Calculated properties

Q: What does PBEsol at r²SCAN's lattice give for the Y_{Zr}-N_{O} complex in ordered Hf₀.₅Zr₀.₅O₂ (Pc, #7) (polar orthorhombic phase, Hf and Zr in alternate (001) planes, charge +3, at a 3-fold site of O, C1 symmetry)?
A: The mean distance from N to 2 O neighbours (for the defect's N) is 1.350 Å.